Simulation summary

substrate-free ultrathin film of anatase-type TiO2 (parent space group I41/amd, (001) orientation, 10 cation layers), bare
functional: LDA on r²SCAN+rVV10 geometries
remark: not checked against measurements; these methods wrongly put other TiO2 phases below rutile
relative energy with respect to the bulk rutile phase (P42/mnm): 199.7 meV per cation
energy of the parent bulk crystal relative to bulk rutile (P42/mnm): -35.8 meV per cation